Calculated properties

compound, symmetry, case, method, result
Al4GaIrY, "P4/mmm, tetragonal", -, r²SCAN, EFG V_zz (Ir) 7.25 ×10²¹ V/m²; iridium electric field gradient (EFG) asymmetry parameter 0.00; magnitude of e²qQ/h at the Ir site 143 MHz; Ir NQR frequency ν_NQR (highest line) 71.5 MHz
Au4BiSb, Amm2, -, r²SCAN, EFG V_zz (Au) 11.9 ×10²¹ V/m²; gold electric field gradient (EFG) asymmetry parameter 0.35; magnitude of e²qQ/h at the Au site 157 MHz; Au NQR frequency ν_NQR (highest line) 80.1 MHz
HoNaCs2Cl6, "Fm-3m, cubic", -, r²SCAN+rVV10 and r²SCAN, percent of the area under the Raman spectrum due to the strongest band 80
Ga2Ir2FeTi2Mg, "P-4m2, tetragonal", -, r²SCAN, Weiss constant θ 15 K
VLiK2O4, "C2/m, monoclinic", at 300 K, r²SCAN, a-axis lattice thermal conductivity 1.5 W/(m K)
OsCs3O5, "Cmcm, orthorhombic", -, r²SCAN, EFG V_zz (Os) -53.5 ×10²¹ V/m²; osmium electric field gradient (EFG) asymmetry parameter 0.51; magnitude of e²qQ/h at the Os site 1112 MHz; Os NQR frequency ν_NQR (highest line) 580 MHz
lead(II) selenide (PbSe), "Cmcm, orthorhombic", Pb vacancy, HSE06, (2+/0) thermodynamic transition level above the valence band edge 0.34 eV; (2+/0) thermodynamic transition level below the conduction band edge 0.99 eV; (0/2-) thermodynamic transition level above the valence band edge 0.37 eV; (0/2-) thermodynamic transition level below the conduction band edge 0.96 eV
Ba2As, Fm-3m, -, r²SCAN+rVV10, energy above hull (E_hull) 13 meV atom⁻¹; cohesion energy 3.64 eV atom⁻¹; DOS(E_F) 0.33 per eV per atom; band value of the electronic specific heat coefficient 2.31 mJ/(mol K²); D_calc 4.89 g/cm^3
Ta2AuSe6, "C2/m, monoclinic", -, r²SCAN+rVV10, EFG V_zz (Au) 15.0 ×10²¹ V/m²; gold electric field gradient (EFG) asymmetry parameter 0.21; magnitude of e²qQ/h at the Au site 198 MHz; Au NQR frequency ν_NQR (highest line) 99.6 MHz
SnHgRb2Te4, "I-42m, tetragonal", -, r²SCAN+rVV10, Rb RMS displacement per axis at 0 K 0.055 angstrom; Hg RMS displacement per axis at 0 K 0.047 angstrom; Sn RMS displacement per axis at 0 K 0.042 angstrom; Te RMS displacement per axis at 0 K 0.044 angstrom
HgBa2Br6, "P21/c, monoclinic", -, r²SCAN+rVV10, magnitude of e²qQ/h at the Hg site 207 MHz; Hg NQR frequency ν_NQR (highest line) 109 MHz
AcOs2Si2, I4/mmm, -, r²SCAN, EFG V_zz (Os) 20.4 ×10²¹ V/m²; osmium electric field gradient (EFG) asymmetry parameter 0.00; magnitude of e²qQ/h at the Os site 425 MHz; Os NQR frequency ν_NQR (highest line) 213 MHz